First-principles data

compound  symmetry  method  result
C₆H₁₂CaO₁₂Zn  C2/c, #15  r²SCAN+rVV10  minimum H–O interatomic distance 0.97 Å; minimum H–C interatomic distance 1.09 Å; minimum C–O interatomic distance 1.25 Å; minimum Zn–O interatomic distance 2.04 Å; minimum Ca–O interatomic distance 2.38 Å
Cu₂CdTe₃O₈Cl₂  P2/c, #13  r²SCAN+U+rVV10  minimum Te–O interatomic distance 1.88 Å; minimum Cu–O interatomic distance 1.91 Å; minimum Cd–O interatomic distance 2.30 Å; minimum Cd–Cl interatomic distance 2.56 Å
thallium barium uranium sulfide TlBaUS₄  I4mm, #107  r²SCAN+rVV10  minimum U–S interatomic distance 2.52 Å; minimum Tl–S interatomic distance 3.00 Å; minimum Ba–S interatomic distance 3.07 Å
Tl5NpS4  C2/m  r²SCAN+rVV10  minimum Np–S interatomic distance 2.79 Å; minimum Tl–S interatomic distance 2.83 Å
intermetallic CrMnIr₂  P4/mmm, #123  r2SCAN  minimum Cr–Ir interatomic distance 2.66 Å; minimum Mn–Ir interatomic distance 2.66 Å
Na3Cr3SnS8  R-3m  r2SCAN  minimum Cr–S interatomic distance 2.44 Å; minimum Sn–S interatomic distance 2.55 Å; minimum Na–S interatomic distance 2.86 Å
cesium sodium copper chloride CsNa₄Cu₃Cl₁₂  Im-3, #204  r²SCAN+rVV10  minimum Cu–Cl interatomic distance 2.24 Å; minimum Na–Cl interatomic distance 2.74 Å; minimum Cs–Cl interatomic distance 3.66 Å
ordered VI₀.₅Cl₂.₅  P1, #1  r²SCAN+U+rVV10  minimum V–Cl interatomic distance 2.35 Å; minimum V–I interatomic distance 2.70 Å
LiPa9O20  P-1  r2SCAN  minimum Pa–O interatomic distance 2.25 Å; minimum Li–O interatomic distance 2.46 Å
sodium bismuth indium iodide Na₂BiInI₆  R3, #146  r²SCAN+rVV10  minimum Bi–I interatomic distance 3.09 Å; minimum Na–I interatomic distance 3.16 Å; minimum In–I interatomic distance 3.33 Å
rubidium thallium antimonide RbTlSb  C2/m, #12  r²SCAN+rVV10  shortest Sb–Sb distance 2.94 Å; minimum Tl–Sb interatomic distance 3.15 Å; minimum Rb–Sb interatomic distance 3.63 Å
zirconium iron antimonide Zr₂FeSb  P2₁/m, #11  r2SCAN  minimum Fe–Sb interatomic distance 2.64 Å; minimum Zr–Fe interatomic distance 2.68 Å
hexagonal LuFeO₃  P6₃cm, #185  r²SCAN+U  minimum Fe–O interatomic distance 1.93 Å; minimum Lu–O interatomic distance 2.22 Å
intermetallic Zr₄ZnGa  P4/mcc, #124  r2SCAN  shortest Ga–Ga distance 2.60 Å; shortest Zn–Zn distance 2.60 Å; minimum Zr–Ga interatomic distance 2.89 Å
intermetallic TaNb₁₄Rh  Cmmm, #65  r2SCAN  minimum Nb–Rh interatomic distance 2.79 Å; shortest Nb–Nb distance 2.80 Å; minimum Ta–Nb interatomic distance 2.80 Å
cesium rubidium iridium fluoride CsRbIrF₆  P312, #149  r2SCAN  minimum Ir–F interatomic distance 1.95 Å; minimum Rb–F interatomic distance 2.75 Å; minimum Cs–F interatomic distance 3.03 Å
yttrium rhodium phosphide Y₅Rh₁₉P₁₂  P-62m, #189  r2SCAN  minimum Rh–P interatomic distance 2.26 Å; minimum Y–P interatomic distance 2.95 Å
intermetallic BaAu₆Al₂Sn₂  P-1, #2  r2SCAN  minimum Au–Al interatomic distance 2.49 Å; minimum Au–Sn interatomic distance 2.77 Å; minimum Ba–Au interatomic distance 3.41 Å
MgRuAl11  C2/m  r2SCAN  minimum Ru–Al interatomic distance 2.57 Å; shortest Al–Al distance 2.60 Å; minimum Mg–Al interatomic distance 3.18 Å
Lu5Zr3Ni16As12  P-62m  r2SCAN  minimum Ni–As interatomic distance 2.24 Å; minimum Zr–As interatomic distance 2.65 Å; minimum Lu–As interatomic distance 2.90 Å
LaPt₇Sb₂P₂  I4/mmm, #139  r2SCAN  minimum Pt–P interatomic distance 2.29 Å; minimum Pt–Sb interatomic distance 2.68 Å; minimum La–Pt interatomic distance 2.81 Å
lanthanum nickel silver carbide La₂NiAgC  P4/mmm, #123  r2SCAN  minimum Ni–C interatomic distance 1.82 Å; minimum La–C interatomic distance 2.71 Å; minimum La–Ag interatomic distance 3.26 Å
YS₂Cl₂  P-1, #2  r²SCAN+rVV10  shortest S–S distance 1.99 Å; minimum Y–Cl interatomic distance 2.62 Å
CaNiZn11  C2/m  r2SCAN  minimum Ni–Zn interatomic distance 2.50 Å; shortest Zn–Zn distance 2.51 Å; minimum Ca–Zn interatomic distance 3.10 Å